Calculated properties

With HISS, we obtain for Hf<sub>5</sub>IrGa<sub>2</sub> in Fmmm, #69 a DOS near E<sub>F</sub> (about ±0.4 eV) of 0.743 states/eV per atom. With TASK, we obtain for Ge on the Sc site (Ge<sub>Sc</sub>) in rock-salt ScS (site fraction 1/16) a DOS near E<sub>F</sub> (about ±0.4 eV) of 0.465 states/eV per atom. With optB88-vdW, we obtain for Te on the Se site (Te<sub>Se</sub>) (3-fold site) in SrMo<sub>6</sub>Se<sub>8</sub> in R-3, #148 (site fraction 1/16) a DOS near E<sub>F</sub> (about ±0.4 eV) of 0.385 states/eV per atom. With DFT (PBEsol), we obtain for Ba<sub>4</sub>CaZn in P4/mmm, #123 a DOS near E<sub>F</sub> (about ±0.4 eV) of 1.411 states/eV per atom, a G<sub>VRH</sub> of 8.54 GPa, an E<sub>Hill</sub> of 21.05 GPa, an elastic tensor component C<sub>11</sub> of 29.45 GPa, an elastic tensor component C<sub>12</sub> of 2.59 GPa and an elastic tensor component C<sub>13</sub> of 8.79 GPa.